C in place of Si at the coincidence heterointerface of tetragonal MoSi₂(110) and pure Ti(0001), solute on the most compressed Si site, 1 solute per 0.71 nm², 4:9 surface-cell match, 0.1° rotation, Ti strained 2.8% and 2.5% | r²SCAN (remark: not checked against measurements; an idealized interface, with no sites tried inside the Ti; a lower structure may exist; a lower, rearranged form isn't counted) | impurity segregation energy with respect to a substitutional lattice site in bulk MoSi₂ (negative if bound): -2.17 eV